Computed values

Crystal	System	Functional	Remark	Result
reaction Ru(C2H5)Cp(CO)2* → Ru(cyclo[CCHCHCHCH])(C2H5)(CO)2* + H* on Ru(10-15) precovered with 8.9 CO per nm²	slab area 1.69 × 10⁻¹⁴ cm² per cell	harmonic transition-state theory on r2SCAN+rVV10//rev-vdW-DF2	the same calculation in rev-vdW-DF2 missed its lab check on clean surfaces' barriers; the barrier may be far too high, as the path may not begin at the reactant's lowest pose; may be too fast, as any rise to the separated fragments isn't counted	decadic logarithm of the forward rate coefficient in s⁻¹ at 200 °C 3.8; decadic logarithm of the forward rate coefficient in s⁻¹ at 300 °C 5.4; decadic logarithm of the forward rate coefficient in s⁻¹ at 400 °C 6.5
bare tetragonal SrTiO3(001), TiO2-ended	ordered monolayer of the phosphonic acid C12H27O3P (R-PO(OH)2 → RPO3H* + H*, R = dodecyl, H* on a surface anion), 4.95 molecules/nm², 3 per cell	r2SCAN+rVV10 on rev-vdW-DF2 geometries	this kind of calculation missed its lab check; such changes were mostly too negative; a proton has passed between the heads, so the equation gives their average form	coating-induced vacuum level shift without band bending -0.65 eV